Relaxed structures from a DFT study of an As vacancy near the interface of pseudomorphic In0.5Al0.5As on In0.5Ga0.5As(001)

They can include metastable forms and reference structures, such as a clean host or a free molecule. Learned potentials proposed many of the starting structures, and made any amorphous part.

A periodic cell (Al24As95Ga24In48, charge -1), relaxed in r2SCAN:
191
Lattice="11.8138 0 0 0 11.8138 0 0 0 35.1779" pbc="T T T"
As 4.33 1.403 0.706
As 10.237 1.42 0.734
As 1.628 4.39 0.732
As 7.525 4.402 0.72
As 4.327 7.321 0.737
As 10.231 7.336 0.715
As 1.618 10.31 0.725
As 7.537 10.307 0.732
Ga 2.981 2.872 2.188
Ga 8.872 2.909 2.192
In 5.919 5.839 2.231
In 0.02 5.871 2.197
Ga 2.975 8.822 2.199
Ga 8.9 8.822 2.208
In 0.018 11.762 2.233
In 5.92 11.757 2.215
As 10.245 4.377 3.646
As 7.513 7.359 3.65
As 1.637 1.411 3.688
As 7.52 1.429 3.661
As 4.349 4.296 3.668
As 1.616 7.346 3.655
As 4.326 10.286 3.679
As 10.263 10.271 3.708
In 0.022 2.896 5.126
Ga 2.986 5.821 5.067
Ga 8.882 5.873 5.09
Ga 8.858 11.757 5.143
In 5.913 2.815 5.212
In 0.105 8.84 5.211
In 5.923 8.812 5.164
Ga 2.98 11.745 5.205
As 7.542 4.373 6.548
As 4.318 7.262 6.527
As 10.255 1.413 6.59
As 1.612 4.391 6.568
As 10.229 7.352 6.559
As 7.447 10.359 6.634
As 4.374 1.311 6.749
As 1.759 10.225 6.741
Ga 3.013 2.95 8.031
Ga 8.888 2.924 8.031
In 5.963 5.867 7.997
In 11.801 5.862 8.025
Ga 8.827 8.826 7.997
In 0.03 11.71 8.041
Ga 3.232 8.697 8.287
In 5.846 11.585 8.447
As 1.554 1.519 9.474
As 7.526 1.502 9.495
As 4.306 4.467 9.499
As 10.155 4.473 9.49
As 1.54 7.323 9.491
As 7.37 7.497 9.484
As 10.164 10.333 9.489
In 5.322 9.231 10.122
In 5.933 3.005 10.916
Ga 8.778 6.01 10.936
In 11.78 8.857 10.898
In 11.751 3.015 10.972
Ga 2.929 5.954 10.983
Ga 8.782 11.799 10.994
Ga 2.717 0.361 11.249
As 4.35 7.603 12.202
As 7.293 10.219 12.19
As 10.184 1.493 12.416
As 1.575 4.459 12.432
As 7.476 4.5 12.417
As 10.185 7.431 12.414
As 1.567 10.364 12.391
As 4.369 1.586 12.504
In 5.872 6.087 13.757
Ga 2.99 8.891 13.822
Ga 8.749 8.948 13.767
In 5.966 11.753 13.823
In 11.785 0.056 13.896
Ga 2.937 3.047 13.928
Ga 8.838 2.998 13.863
In 11.783 5.954 13.873
As 7.474 1.509 15.313
As 10.202 4.46 15.34
As 4.33 4.56 15.299
As 1.587 7.448 15.306
As 7.486 7.45 15.317
As 4.304 10.375 15.327
As 10.167 10.358 15.298
As 1.589 1.523 15.353
Ga 2.95 0.031 16.793
Ga 8.848 0.044 16.773
In 5.889 3.018 16.761
In 11.796 2.993 16.818
Ga 8.834 5.95 16.772
Ga 2.939 5.973 16.78
In 5.891 8.899 16.801
In 11.786 8.906 16.775
As 4.307 1.522 18.251
As 10.204 1.497 18.273
As 1.595 4.482 18.262
As 7.492 4.468 18.26
As 4.299 7.418 18.277
As 10.204 7.411 18.255
As 1.581 10.372 18.261
As 7.497 10.382 18.263
In 5.9 0.043 19.732
In 11.804 0.025 19.744
Al 2.946 2.988 19.715
Al 8.847 2.983 19.719
In 5.895 5.933 19.74
In 11.801 5.942 19.736
Al 2.938 8.893 19.724
Al 8.851 8.891 19.714
As 1.6 1.512 21.199
As 7.506 1.512 21.207
As 4.3 4.441 21.206
As 10.207 4.443 21.2
As 1.596 7.416 21.207
As 7.505 7.416 21.199
As 10.206 10.346 21.205
As 4.301 10.358 21.196
Al 2.949 0.02 22.658
Al 8.855 0.016 22.661
In 5.901 2.971 22.687
In 11.808 2.972 22.681
Al 2.947 5.924 22.661
Al 8.855 5.925 22.658
In 5.9 8.882 22.677
In 11.807 8.877 22.688
As 4.304 1.475 24.145
As 10.213 1.475 24.142
As 1.603 4.45 24.144
As 7.511 4.452 24.143
As 4.306 7.384 24.14
As 10.21 7.38 24.144
As 1.605 10.359 24.142
As 7.51 10.357 24.143
In 0 0.005 25.627
In 5.906 0.004 25.627
Al 2.953 2.956 25.603
Al 8.86 2.958 25.601
In 5.906 5.913 25.626
In 11.812 5.911 25.627
Al 2.954 8.865 25.6
Al 8.859 8.864 25.602
As 1.61 1.484 27.085
As 7.516 1.485 27.082
As 4.311 4.413 27.082
As 10.216 4.414 27.083
As 1.609 7.392 27.082
As 7.516 7.392 27.084
As 4.31 10.321 27.083
As 10.217 10.321 27.082
Al 2.958 5.896 28.54
Al 8.865 5.897 28.544
Al 2.959 11.803 28.545
Al 8.865 11.804 28.541
In 0.004 2.945 28.57
In 5.911 2.943 28.571
In 0.005 8.851 28.571
In 5.911 8.852 28.571
As 4.316 1.445 30.026
As 10.221 1.447 30.021
As 1.614 4.426 30.022
As 7.522 4.425 30.024
As 4.315 7.351 30.02
As 10.222 7.354 30.024
As 1.616 10.33 30.025
As 7.521 10.333 30.022
Al 2.962 2.93 31.485
Al 8.871 2.93 31.485
In 0.01 5.884 31.514
In 5.915 5.885 31.512
Al 2.966 8.832 31.485
Al 8.87 8.839 31.485
In 0.008 11.793 31.511
In 5.917 11.788 31.517
As 1.617 1.458 32.962
As 7.528 1.458 32.964
As 4.32 4.388 32.963
As 10.228 4.386 32.965
As 1.621 7.362 32.966
As 7.524 7.366 32.961
As 4.326 10.281 32.966
As 10.227 10.297 32.962
Al 2.97 5.868 34.433
Al 8.873 5.873 34.424
Al 2.966 11.768 34.417
Al 8.877 11.78 34.431
In 0.015 2.917 34.461
In 5.92 2.917 34.453
In 0.017 8.829 34.452
In 5.928 8.817 34.47

A periodic cell (Al24As95Ga24In48, charge -1), relaxed in r2SCAN:
191
Lattice="11.8138 0 0 0 11.8138 0 0 0 35.1779" pbc="T T T"
As 4.338 1.421 0.708
As 10.245 1.424 0.719
As 1.631 4.398 0.717
As 7.537 4.398 0.71
As 4.339 7.316 0.724
As 10.242 7.331 0.703
As 1.641 10.301 0.703
As 7.539 10.31 0.715
Ga 2.983 2.896 2.18
Ga 8.883 2.909 2.187
In 5.932 5.835 2.215
In 0.021 5.861 2.194
Ga 2.984 8.808 2.181
Ga 8.892 8.809 2.175
In 0.052 11.769 2.187
In 5.948 11.784 2.204
As 7.532 7.336 3.639
As 4.343 10.287 3.637
As 10.27 10.282 3.625
As 1.631 1.437 3.664
As 7.54 1.445 3.672
As 4.372 4.301 3.67
As 10.248 4.373 3.65
As 1.631 7.327 3.652
In 0.023 2.903 5.145
Ga 2.982 5.784 5.076
Ga 8.881 5.849 5.115
In 0.007 8.791 5.12
In 5.97 8.852 5.111
Ga 3.034 11.791 5.12
Ga 8.919 11.763 5.11
In 5.929 2.824 5.241
As 4.4 7.251 6.501
As 10.26 1.42 6.605
As 1.652 4.345 6.602
As 7.513 4.41 6.602
As 10.242 7.312 6.584
As 1.603 10.341 6.569
As 7.577 10.304 6.554
As 4.4 1.273 6.727
Ga 2.715 8.506 7.688
In 0.007 5.817 8.039
Ga 3.002 2.837 8.089
Ga 8.858 2.904 8.056
Ga 8.823 8.764 8.052
In 6.009 5.922 8.161
In 0.037 11.801 8.151
In 5.863 11.367 8.272
As 7.429 1.428 9.447
As 4.319 4.418 9.499
As 10.224 4.387 9.524
As 1.566 7.392 9.506
As 10.162 10.334 9.493
As 1.745 1.334 9.618
As 7.349 7.59 9.64
In 5.231 9.801 10.657
Ga 8.792 5.983 10.878
Ga 8.8 0.044 10.962
In 0.072 2.907 10.962
In 5.907 2.932 10.975
Ga 3.008 5.954 10.96
In 11.776 8.93 10.976
Ga 3.182 11.61 11.185
As 4.35 7.631 12.21
As 7.341 10.379 12.308
As 10.19 1.522 12.414
As 1.582 4.506 12.405
As 7.479 4.492 12.386
As 10.176 7.409 12.391
As 4.291 1.575 12.531
As 1.495 10.374 12.518
In 5.864 6.067 13.736
Ga 2.916 8.861 13.842
Ga 8.75 8.908 13.781
In 5.926 0.074 13.916
In 11.73 0.063 13.936
Ga 8.836 3.026 13.858
Ga 2.938 3.076 13.913
In 11.779 5.964 13.873
As 1.57 1.549 15.344
As 10.201 4.474 15.346
As 4.313 4.58 15.313
As 7.455 7.441 15.315
As 4.281 10.372 15.317
As 10.111 10.365 15.323
As 7.5 1.563 15.371
As 1.567 7.428 15.351
Ga 2.934 0.043 16.774
Ga 8.822 0.048 16.813
In 11.792 3 16.826
In 5.875 3.053 16.782
Ga 2.933 5.975 16.811
Ga 8.828 5.962 16.775
In 5.87 8.917 16.797
In 11.762 8.919 16.777
As 4.292 1.532 18.248
As 10.198 1.508 18.289
As 1.585 4.484 18.283
As 7.486 4.493 18.277
As 4.293 7.434 18.292
As 10.19 7.423 18.266
As 1.565 10.388 18.257
As 7.47 10.384 18.286
In 5.875 0.056 19.738
Al 2.938 2.99 19.723
Al 8.839 2.995 19.726
In 11.791 5.953 19.741
Al 2.924 8.91 19.723
Al 8.837 8.9 19.726
In 11.8 0.037 19.75
In 5.888 5.953 19.753
As 1.595 1.518 21.212
As 7.494 1.52 21.209
As 4.294 4.45 21.21
As 10.199 4.455 21.208
As 1.588 7.428 21.209
As 7.499 7.428 21.217
As 4.284 10.37 21.206
As 10.199 10.356 21.21
Al 2.941 0.029 22.669
Al 8.847 0.026 22.661
In 5.895 2.982 22.688
In 11.802 2.982 22.682
Al 2.94 5.934 22.66
Al 8.849 5.933 22.666
In 5.889 8.896 22.679
In 11.8 8.888 22.688
As 4.301 1.485 24.15
As 10.207 1.484 24.143
As 1.6 4.458 24.146
As 7.507 4.458 24.149
As 4.3 7.393 24.142
As 10.207 7.39 24.149
As 1.598 10.365 24.149
As 7.504 10.366 24.146
In 5.904 0.014 25.626
In 11.809 0.014 25.624
Al 2.95 2.966 25.602
Al 8.858 2.965 25.601
In 5.902 5.922 25.622
In 11.81 5.92 25.625
Al 2.95 8.872 25.602
Al 8.855 8.873 25.601
As 1.608 1.49 27.084
As 7.516 1.491 27.084
As 4.31 4.423 27.082
As 10.216 4.421 27.083
As 1.608 7.397 27.084
As 7.514 7.397 27.083
As 4.309 10.328 27.082
As 10.216 10.329 27.081
Al 2.959 5.903 28.539
Al 8.865 5.904 28.539
Al 2.959 11.81 28.54
Al 8.866 11.811 28.539
In 0.004 2.952 28.564
In 5.911 2.952 28.565
In 0.004 8.859 28.564
In 5.911 8.859 28.564
As 4.319 1.451 30.02
As 10.225 1.452 30.018
As 1.617 4.428 30.019
As 7.524 4.43 30.02
As 4.317 7.359 30.017
As 10.224 7.36 30.019
As 1.618 10.336 30.02
As 7.525 10.335 30.018
Al 2.967 2.934 31.478
Al 8.874 2.935 31.478
In 0.014 5.89 31.502
In 5.919 5.891 31.503
Al 2.968 8.84 31.478
Al 8.874 8.843 31.478
In 0.014 11.798 31.503
In 5.923 11.795 31.503
As 1.625 1.46 32.958
As 7.533 1.46 32.957
As 4.325 4.392 32.954
As 10.234 4.391 32.955
As 1.626 7.366 32.956
As 7.53 7.369 32.957
As 4.333 10.292 32.955
As 10.233 10.3 32.954
In 0.02 2.921 34.446
In 5.928 2.923 34.439
Al 2.974 5.872 34.419
Al 8.88 5.872 34.413
In 0.022 8.83 34.438
Al 2.983 11.777 34.41
Al 8.886 11.782 34.419
In 5.928 8.823 34.454

A periodic cell (Al24As95Ga24In48, net moment 1 μB), relaxed in r2SCAN:
191
Lattice="11.8138 0 0 0 11.8138 0 0 0 35.1779" pbc="T T T"
As 4.318 1.417 0.705
As 10.225 1.423 0.729
As 1.616 4.394 0.723
As 7.515 4.397 0.717
As 4.321 7.316 0.737
As 10.223 7.339 0.71
As 1.605 10.308 0.723
As 7.518 10.307 0.717
Ga 2.968 2.888 2.178
Ga 8.862 2.908 2.186
In 5.908 5.826 2.225
In 0.007 5.868 2.183
Ga 2.965 8.819 2.183
Ga 8.875 8.82 2.181
In 0.004 11.763 2.218
In 5.909 11.765 2.195
As 10.233 4.378 3.643
As 1.61 7.337 3.646
As 7.511 7.345 3.639
As 1.618 1.428 3.67
As 7.502 1.43 3.66
As 4.34 4.293 3.686
As 4.316 10.29 3.66
As 10.22 10.282 3.681
In 0.008 2.903 5.12
Ga 2.968 5.822 5.072
Ga 8.868 5.86 5.091
In 0.039 8.818 5.139
In 5.925 8.817 5.118
Ga 8.839 11.768 5.136
In 5.901 2.8 5.225
Ga 2.969 11.764 5.152
As 4.328 7.289 6.518
As 10.228 1.428 6.583
As 1.616 4.376 6.575
As 7.511 4.381 6.563
As 10.232 7.332 6.558
As 1.649 10.281 6.628
As 7.453 10.321 6.621
As 4.357 1.269 6.758
Ga 3.009 2.926 8.037
Ga 8.847 2.906 8.032
In 0.011 5.867 8.028
In 5.939 5.881 8.016
Ga 8.847 8.812 7.991
In 11.807 11.738 8.04
Ga 3.085 8.785 8.062
In 5.794 11.449 8.404
As 7.461 1.435 9.473
As 1.556 1.501 9.48
As 4.309 4.449 9.497
As 10.168 4.447 9.479
As 1.586 7.381 9.473
As 7.429 7.452 9.488
As 10.165 10.327 9.491
In 5.688 9.266 10.468
In 5.937 2.987 10.918
Ga 2.957 5.968 10.949
Ga 8.818 5.969 10.94
In 11.793 8.869 10.905
Ga 8.825 0.028 10.973
In 11.776 3.023 10.975
Ga 2.701 0.349 11.267
As 4.359 7.6 12.215
As 7.404 10.322 12.313
As 10.203 1.511 12.419
As 1.595 4.489 12.416
As 7.485 4.485 12.41
As 10.208 7.416 12.407
As 1.562 10.361 12.412
As 4.36 1.585 12.501
In 5.889 6.07 13.763
Ga 2.995 8.901 13.838
Ga 8.804 8.904 13.815
In 11.785 0.061 13.912
Ga 8.847 3.003 13.873
Ga 2.939 3.061 13.926
In 11.802 5.953 13.887
In 5.939 11.803 13.887
As 7.491 1.527 15.337
As 10.213 4.462 15.344
As 4.337 4.56 15.301
As 7.488 7.441 15.326
As 1.603 7.45 15.312
As 4.306 10.371 15.346
As 10.181 10.358 15.316
As 1.593 1.536 15.352
Ga 2.95 0.043 16.803
Ga 8.852 0.042 16.794
In 5.896 3.03 16.783
In 11.802 2.997 16.832
Ga 8.847 5.948 16.787
Ga 2.95 5.974 16.791
In 5.901 8.899 16.821
In 11.804 8.906 16.793
As 4.313 1.526 18.255
As 10.211 1.498 18.279
As 1.601 4.487 18.266
As 7.499 4.478 18.271
As 4.307 7.417 18.284
As 10.215 7.413 18.259
As 1.587 10.383 18.269
As 7.501 10.385 18.274
In 5.901 0.046 19.745
Al 2.95 2.992 19.723
Al 8.852 2.985 19.727
In 11.807 5.943 19.749
Al 2.944 8.897 19.73
Al 8.859 8.892 19.724
In 11.808 0.029 19.76
In 5.901 5.938 19.758
As 1.605 1.518 21.204
As 7.509 1.516 21.21
As 4.304 4.442 21.21
As 10.212 4.444 21.203
As 1.6 7.423 21.209
As 7.512 7.423 21.206
As 10.21 10.347 21.21
As 4.304 10.36 21.201
Al 2.951 0.023 22.664
Al 8.857 0.019 22.666
In 5.903 2.973 22.696
In 11.811 2.974 22.69
Al 2.95 5.927 22.665
Al 8.858 5.927 22.664
In 5.903 8.885 22.686
In 11.81 8.879 22.696
As 4.305 1.477 24.148
As 10.213 1.477 24.144
As 1.605 4.455 24.146
As 7.513 4.456 24.146
As 4.307 7.386 24.142
As 10.212 7.382 24.147
As 1.606 10.364 24.145
As 7.511 10.362 24.146
In -0.001 0.007 25.631
In 5.905 0.006 25.631
Al 2.952 2.96 25.605
Al 8.86 2.96 25.603
In 5.905 5.915 25.629
In 11.812 5.913 25.631
Al 2.953 8.868 25.602
Al 8.859 8.866 25.604
As 1.608 1.488 27.085
As 7.514 1.488 27.083
As 4.309 4.416 27.083
As 10.215 4.417 27.084
As 1.608 7.395 27.082
As 7.514 7.395 27.084
As 4.308 10.323 27.084
As 10.215 10.323 27.084
Al 2.955 5.899 28.54
Al 8.862 5.899 28.542
Al 2.955 11.806 28.543
Al 8.861 11.806 28.541
In 0.001 2.947 28.568
In 5.907 2.945 28.57
In 0.001 8.852 28.569
In 5.908 8.853 28.568
As 4.311 1.447 30.026
As 10.216 1.451 30.02
As 1.61 4.427 30.022
As 7.517 4.427 30.022
As 4.31 7.356 30.02
As 10.218 7.356 30.023
As 1.61 10.333 30.023
As 7.516 10.334 30.022
Al 2.956 2.932 31.482
Al 8.865 2.933 31.481
In 0.004 5.885 31.508
In 5.91 5.886 31.504
Al 2.958 8.836 31.48
Al 8.864 8.84 31.481
In 0.002 11.794 31.503
In 5.909 11.788 31.512
As 1.609 1.458 32.96
As 7.52 1.458 32.96
As 4.313 4.392 32.959
As 10.22 4.389 32.964
As 1.614 7.364 32.963
As 7.517 7.365 32.959
As 4.314 10.287 32.966
As 10.219 10.301 32.958
In 0.005 2.917 34.449
In 5.912 2.918 34.439
Al 2.962 5.87 34.424
Al 8.864 5.873 34.419
In 0.007 8.83 34.438
Al 2.955 11.773 34.416
Al 8.868 11.781 34.422
In 5.913 8.813 34.455

A periodic cell (Al24As95Ga24In48, charge +1), relaxed in r2SCAN:
191
Lattice="11.8138 0 0 0 11.8138 0 0 0 35.1779" pbc="T T T"
As 4.309 1.427 0.7
As 10.216 1.428 0.724
As 1.605 4.392 0.715
As 7.505 4.397 0.715
As 4.314 7.317 0.728
As 10.212 7.342 0.704
As 1.595 10.306 0.714
As 7.509 10.305 0.711
Ga 2.953 2.891 2.165
Ga 8.851 2.908 2.176
In 5.899 5.831 2.21
In 11.803 5.86 2.164
Ga 2.953 8.814 2.159
Ga 8.857 8.814 2.168
In -0.001 11.767 2.197
In 5.91 11.778 2.173
As 10.218 4.378 3.639
As 1.597 7.332 3.629
As 7.497 7.341 3.643
As 4.31 10.293 3.631
As 1.608 1.428 3.665
As 7.493 1.434 3.661
As 4.336 4.291 3.677
As 10.196 10.297 3.66
Ga 2.94 5.795 5.038
In 11.807 2.902 5.106
Ga 8.852 5.852 5.087
In 11.797 8.799 5.081
In 5.935 8.863 5.091
Ga 3.003 11.783 5.112
Ga 8.827 11.773 5.136
In 5.893 2.8 5.224
As 4.354 7.267 6.476
As 10.218 1.432 6.582
As 1.607 4.366 6.569
As 7.489 4.389 6.572
As 10.219 7.325 6.554
As 1.579 10.331 6.566
As 7.45 10.329 6.633
As 4.359 1.256 6.761
Ga 2.675 8.496 7.684
Ga 2.999 2.911 8.025
Ga 8.824 2.897 8.027
In 11.787 5.829 8.014
Ga 8.839 8.805 7.984
In 5.936 5.877 8.064
In 11.769 11.759 8.081
In 5.776 11.419 8.429
As 7.441 1.423 9.48
As 1.563 1.495 9.486
As 4.303 4.426 9.496
As 10.159 4.424 9.493
As 1.55 7.366 9.498
As 7.446 7.45 9.504
As 10.139 10.326 9.497
In 5.788 9.268 10.579
In 5.94 2.984 10.938
In 11.772 8.91 10.93
Ga 8.833 0.053 10.987
In 11.791 3.021 10.986
Ga 2.997 5.954 10.955
Ga 8.828 5.962 10.954
Ga 2.713 0.345 11.274
As 4.37 7.601 12.223
As 10.217 1.519 12.43
As 1.603 4.503 12.415
As 7.491 4.485 12.418
As 10.22 7.41 12.412
As 1.574 10.364 12.42
As 7.447 10.361 12.367
As 4.361 1.585 12.51
In 5.895 6.064 13.781
Ga 8.829 8.897 13.843
In 5.935 0.006 13.924
In 11.793 0.062 13.929
Ga 8.855 3.006 13.888
Ga 2.944 3.068 13.934
In 11.812 5.954 13.906
Ga 2.999 8.899 13.854
As 4.34 4.56 15.31
As 7.492 7.443 15.333
As 1.61 7.453 15.322
As 10.194 10.36 15.331
As 1.598 1.544 15.355
As 7.5 1.538 15.352
As 10.219 4.465 15.352
As 4.307 10.369 15.356
Ga 2.952 0.048 16.814
Ga 8.857 0.046 16.808
In 5.9 3.034 16.802
In 11.806 2.999 16.846
Ga 2.956 5.976 16.805
Ga 8.852 5.951 16.799
In 0 8.907 16.813
In 5.906 8.901 16.836
As 4.316 1.526 18.26
As 10.217 1.499 18.286
As 1.605 4.491 18.272
As 7.503 4.485 18.278
As 4.312 7.418 18.291
As 10.219 7.413 18.266
As 1.592 10.389 18.276
As 7.505 10.389 18.28
Al 2.953 2.994 19.73
Al 8.855 2.987 19.734
Al 2.948 8.9 19.737
Al 8.862 8.894 19.731
In 5.904 0.047 19.756
In 11.811 0.031 19.774
In 5.904 5.94 19.773
In 11.811 5.944 19.762
As 1.607 1.523 21.208
As 7.51 1.52 21.213
As 4.305 4.443 21.215
As 10.213 4.445 21.208
As 1.602 7.428 21.212
As 7.514 7.428 21.211
As 10.212 10.348 21.215
As 4.306 10.361 21.205
Al 2.952 0.025 22.669
Al 8.857 0.021 22.67
In 5.903 2.974 22.703
In 11.811 2.976 22.698
Al 2.95 5.929 22.669
Al 8.859 5.928 22.668
In 5.904 8.887 22.694
In 11.81 8.881 22.703
As 10.212 1.479 24.147
As 1.605 4.458 24.148
As 7.513 4.459 24.148
As 4.306 7.388 24.144
As 10.211 7.384 24.15
As 1.606 10.367 24.147
As 7.511 10.365 24.148
As 4.304 1.479 24.151
In 5.904 0.007 25.633
In 11.811 0.008 25.632
Al 2.951 2.962 25.606
Al 8.858 2.962 25.604
In 5.904 5.916 25.63
In 11.811 5.914 25.633
Al 2.952 8.869 25.603
Al 8.857 8.868 25.605
As 1.605 1.489 27.085
As 7.512 1.49 27.084
As 4.306 4.419 27.084
As 10.212 4.419 27.084
As 1.605 7.397 27.083
As 7.511 7.396 27.085
As 4.305 10.326 27.084
As 10.212 10.326 27.084
Al 2.951 5.901 28.539
Al 8.858 5.901 28.54
Al 2.952 11.807 28.541
Al 8.857 11.808 28.539
In 5.904 2.946 28.566
In 11.811 2.948 28.564
In 5.904 8.855 28.564
In 11.811 8.854 28.564
As 4.306 1.451 30.024
As 10.211 1.454 30.019
As 1.605 4.428 30.02
As 7.513 4.427 30.021
As 4.304 7.36 30.019
As 10.212 7.359 30.022
As 1.606 10.333 30.021
As 7.511 10.335 30.021
Al 2.95 2.933 31.475
Al 8.858 2.934 31.477
In 5.903 5.888 31.493
In 11.811 5.886 31.498
Al 2.952 8.838 31.477
Al 8.857 8.841 31.475
In 5.904 11.79 31.502
In 11.81 11.795 31.492
As 1.602 1.458 32.956
As 7.513 1.458 32.959
As 4.305 4.396 32.954
As 10.213 4.394 32.961
As 1.606 7.363 32.959
As 7.51 7.364 32.955
As 4.307 10.293 32.964
As 10.212 10.305 32.954
In 5.904 2.924 34.424
In 11.809 2.916 34.433
Al 2.953 5.87 34.414
Al 8.854 5.873 34.411
In 5.905 8.815 34.438
In 11.81 8.83 34.422
Al 2.948 11.777 34.408
Al 8.862 11.781 34.414

A periodic cell (Al24As95Ga24In48, charge +3), relaxed in r2SCAN:
191
Lattice="11.8138 0 0 0 11.8138 0 0 0 35.1779" pbc="T T T"
As 4.323 1.411 0.702
As 10.23 1.413 0.726
As 1.621 4.369 0.717
As 7.52 4.375 0.716
As 4.33 7.302 0.729
As 10.226 7.327 0.705
As 1.61 10.284 0.716
As 7.522 10.285 0.71
Ga 2.967 2.872 2.174
Ga 8.864 2.889 2.184
In 0.002 5.84 2.165
In 5.911 5.811 2.212
Ga 2.966 8.793 2.168
Ga 8.869 8.797 2.173
In 0.011 11.748 2.199
In 5.923 11.758 2.176
As 10.229 4.365 3.638
As 1.607 7.313 3.628
As 7.508 7.325 3.64
As 4.321 10.281 3.632
As 1.619 1.41 3.665
As 7.503 1.417 3.661
As 4.349 4.277 3.679
As 10.204 10.284 3.656
Ga 2.951 5.779 5.043
In 0.005 2.887 5.106
Ga 8.862 5.835 5.09
In 5.948 8.846 5.091
In 11.804 8.784 5.077
Ga 3.013 11.767 5.118
Ga 8.837 11.756 5.139
In 5.902 2.782 5.228
As 4.361 7.259 6.472
As 10.224 7.316 6.55
As 10.223 1.425 6.578
As 1.613 4.355 6.569
As 7.493 4.379 6.571
As 1.579 10.319 6.56
As 7.457 10.319 6.632
As 4.37 1.244 6.765
Ga 2.673 8.481 7.679
Ga 3.006 2.9 8.027
Ga 8.829 2.885 8.028
In 11.793 5.818 8.012
Ga 8.845 8.79 7.986
In 5.943 5.869 8.063
In 11.775 11.751 8.078
In 5.789 11.409 8.429
As 7.442 1.422 9.481
As 1.56 1.495 9.485
As 4.303 4.427 9.492
As 10.156 4.424 9.489
As 1.547 7.36 9.497
As 7.445 7.447 9.504
As 10.139 10.326 9.492
In 5.791 9.27 10.573
In 5.944 2.986 10.936
In 11.772 8.907 10.928
Ga 8.834 0.046 10.989
In 11.79 3.022 10.981
Ga 2.999 5.952 10.956
Ga 8.826 5.959 10.951
Ga 2.704 0.351 11.278
As 4.365 7.612 12.216
As 10.21 1.527 12.425
As 1.597 4.509 12.413
As 7.485 4.492 12.418
As 10.213 7.417 12.408
As 1.564 10.368 12.421
As 7.441 10.364 12.369
As 4.358 1.594 12.506
In 5.889 6.076 13.775
Ga 8.823 8.903 13.841
In 5.931 0.014 13.921
In 11.787 0.068 13.926
Ga 8.848 3.01 13.887
Ga 2.939 3.072 13.933
In 11.807 5.961 13.901
Ga 2.995 8.904 13.85
As 10.211 4.478 15.346
As 4.333 4.575 15.304
As 1.603 7.463 15.318
As 7.484 7.454 15.332
As 10.184 10.372 15.327
As 7.491 1.547 15.351
As 1.588 1.555 15.353
As 4.298 10.383 15.351
Ga 2.943 0.059 16.813
Ga 8.848 0.054 16.81
In 5.891 3.048 16.798
In 11.798 3.013 16.842
Ga 2.948 5.986 16.805
Ga 8.842 5.962 16.796
In 5.898 8.915 16.832
In 11.807 8.921 16.81
As 4.309 1.541 18.256
As 10.209 1.513 18.281
As 1.598 4.504 18.269
As 7.496 4.498 18.276
As 4.305 7.432 18.286
As 10.213 7.427 18.26
As 1.585 10.401 18.274
As 7.497 10.4 18.28
Al 2.945 3.007 19.732
Al 8.847 3 19.736
Al 2.941 8.913 19.741
Al 8.855 8.905 19.733
In 11.802 0.047 19.772
In 5.895 0.063 19.754
In 5.896 5.956 19.77
In 11.802 5.96 19.759
As 1.605 1.529 21.207
As 7.508 1.528 21.212
As 4.305 4.455 21.212
As 10.213 4.457 21.205
As 1.601 7.434 21.211
As 7.512 7.434 21.21
As 4.306 10.373 21.204
As 10.211 10.36 21.212
Al 2.949 0.035 22.674
Al 8.854 0.03 22.674
In 5.899 2.985 22.702
In 11.806 2.987 22.697
Al 2.948 5.939 22.674
Al 8.856 5.938 22.673
In 5.9 8.897 22.694
In 11.806 8.892 22.703
As 10.218 1.485 24.146
As 1.61 4.458 24.148
As 7.518 4.458 24.148
As 4.312 7.394 24.144
As 10.217 7.39 24.149
As 1.611 10.366 24.148
As 7.516 10.365 24.149
As 4.31 1.484 24.15
In 5.904 0.011 25.635
In 11.81 0.012 25.634
Al 2.953 2.964 25.613
Al 8.861 2.964 25.612
In 5.904 5.92 25.633
In 11.811 5.917 25.634
Al 2.954 8.871 25.611
Al 8.86 8.87 25.612
As 1.616 1.481 27.086
As 7.523 1.481 27.085
As 4.317 4.417 27.085
As 10.223 4.417 27.085
As 1.616 7.388 27.084
As 7.523 7.388 27.086
As 4.316 10.324 27.086
As 10.223 10.324 27.086
Al 2.958 5.895 28.548
Al 8.866 5.895 28.549
Al 8.865 11.802 28.549
In 0.002 2.942 28.568
In 5.909 2.941 28.569
In 0.003 8.848 28.569
In 5.908 8.849 28.568
Al 2.959 11.801 28.55
As 4.321 1.441 30.026
As 10.227 1.444 30.021
As 1.62 4.412 30.022
As 7.528 4.411 30.021
As 10.228 7.35 30.024
As 4.319 7.35 30.02
As 1.621 10.317 30.023
As 7.527 10.318 30.022
Al 2.962 2.919 31.486
Al 8.871 2.92 31.486
In 0.006 5.872 31.503
In 5.913 5.873 31.496
Al 2.964 8.824 31.486
Al 8.869 8.827 31.485
In 0.007 11.78 31.497
In 5.913 11.777 31.506
As 1.618 1.437 32.958
As 7.529 1.438 32.959
As 4.322 4.382 32.956
As 10.229 4.379 32.963
As 1.623 7.342 32.961
As 7.525 7.343 32.956
As 4.323 10.278 32.965
As 10.229 10.29 32.956
In 0.007 2.897 34.437
In 5.917 2.904 34.428
Al 2.966 5.851 34.424
Al 8.867 5.855 34.42
In 0.009 8.81 34.426
In 5.917 8.797 34.441
Al 2.962 11.758 34.418
Al 8.876 11.764 34.422
